| crystal | symmetry | theory | shear modulus [GPa] | modulus of elasticity [GPa] |
|---|---|---|---|---|
| monoclinic PbSnSe2 (lead tin selenide) | P2_1/c | r²SCAN+rVV10 | 18 | 45 |
| Y3GaN | Pm-3m | DFT (r2SCAN) | 71 | 171 |
| monoclinic Na4CaFe3(PO4)4 | P2/m | r²SCAN+U | 47 | 122 |
| tetragonal Mg2Ni4SiO8 | I4/mmm | r²SCAN+U | 111 | 278 |